Computed values

| Compound | Symmetry | Theory | m$_{e}$* [m₀] |
|---|---|---|---|
| HgS$_{2}$O$_{6}$F$_{2}$ | P$\bar{3}$ | r2SCAN+rVV10 | 1.10 |